Simulation summary

According to ωB97X-D3(BJ), gaseous Zr(OMe)4(SMe2)⁻ (doublet, anion of: (dimethyl sulfide)tetramethoxozirconium) (remark: more diffuse functions might bind the anion more; the ion is at best metastable) has a largest O–Zr–S bond angle of 166 °.